crystal & space group & case & theory & remark & isotropic ¹⁷O hyperfine constant A$_{iso}$ [MHz] & b(¹⁷O) in A∥ = a + 2b [MHz] & eQV_zz/h at the ¹⁷O nucleus [MHz] & net spin within the atom's Voronoi cell [electrons] \\
\hline
α-quartz silicon(IV) oxide & - & magnesium–boron complex ($\mathrm{Mg_{Si}}$–$\mathrm{B_{Si}}$), charge 0, spin 1/2, about C1 symmetry, nucleus: O with 1 O at 1.33 Å and 1 Si at 1.72 Å, 1.33 Å from the atom with the most spin & DD-PBE0 on HSE06 geometries & - & -42.6 & -58.6 & -14.3 & 0.301 \\
alpha-aluminium oxide & - & oxygen–oxygen complex ($\mathrm{O_{i}}$–$\mathrm{O_{i}}$), charge -1, spin 1/2, about C1 symmetry, nucleus: O with 1 O at 1.40 Å and 3 Al at 1.81 to 2.24 Å, part of the defect, 2.28 Å from the atom with the most spin & DD-PBE0 on HSE06 geometries & this charge is never the stable one & 15.5 & -1.17 & -17.9 & 0.001 \\
monoclinic hafnium dioxide & P2$_1$/c & vacancy–lanthanum complex ($\mathrm{V_{O}}$–$\mathrm{La_{Hf}}$), charge +2, spin 1/2, on the O site with 3 Hf at a mean 2.08 Å, about C1 symmetry, nucleus: O with 3 Hf at 2.04 to 2.14 Å, 2.77 Å from the atom with the most spin & PBEsol on HSE06 geometries & - & -4.40 & -10.1 & -0.95 & 0.065 \\